DFT results

crystal	symmetry	system	functional	strain energy per atom [meV/atom]	average in-plane stress (tensile positive) [GPa]
orthorhombic CIF3	Cmc2_1	(010) plane strained biaxially by +1.5%, remaining dimensions unchanged	rev-vdW-DF2	0.244	0.166